At the rev-vdW-DF2 level, the reaction Ni(EtCp)* → Ni* + (EtCp)* on Si-terminated NiSi2(111) shows a Ni-C bond length in the transition state (breaking bond) of 2.74 Å, a ν_imag of the transition state (magnitude, slab frozen) of 84 cm^-1, a Bader charge on the adsorbate in the transition state (net) of -0.72 e and a zero-point vibrational energy correction to the forward reaction barrier of -0.03 eV. According to rev-vdW-DF2, the reaction Ni(EtCp)* → Ni* + (EtCp)* on Ni-terminated δ-Ni2Si(100) (axes b < a < c) has a Ni-C bond length in the transition state (breaking bond) of 2.88 Å, a ν_imag of the transition state (magnitude, slab frozen) of 44 cm^-1, a Bader charge on the adsorbate in the transition state (net) of -0.46 e and a zero-point vibrational energy correction to the forward reaction barrier of -0.04 eV. According to rev-vdW-DF2, splitting of chemisorbed Ni(CO) into a nickel adatom and adsorbed CO on NiSi(111) with a mixed nickel/silicon termination has a Ni-C bond length in the transition state (breaking bond) of 2.71 Å, a ν_imag of the transition state (magnitude, slab frozen) of 92 cm^-1, a Bader charge on the adsorbate in the transition state (net) of -0.86 e and a zero-point vibrational energy correction to the forward reaction barrier of -0.04 eV. According to rev-vdW-DF2, the reaction Ni(CO)4* → Ni(CO)3* + CO* on Al/Ni-terminated NiAl(110) precovered with 4.3 C2H5 per nm² (0.94 nm² of surface per periodic cell) (remark: the layer rearranges into a higher form than its reference, and a lower one may exist) has a Ni-C bond length in the transition state (breaking bond) of 1.99 Å, a ν_imag of the transition state (magnitude, slab frozen) of 58 cm^-1, a Bader charge on the adsorbate in the transition state (net) of -1.27 e and a zero-point vibrational energy correction to the forward reaction barrier of -0.04 eV. At the rev-vdW-DF2 level, surface decomposition of Ni(CH₂CHCH)* to Ni* + CH₂CHCH* over Ni(111) shows a Ni-C bond length in the transition state (breaking bond) of 3.09 Å, a ν_imag of the transition state (magnitude, slab frozen) of 38 cm^-1, a Bader charge on the adsorbate in the transition state (net) of -0.49 e and a zero-point vibrational energy correction to the forward reaction barrier of 0.00 eV.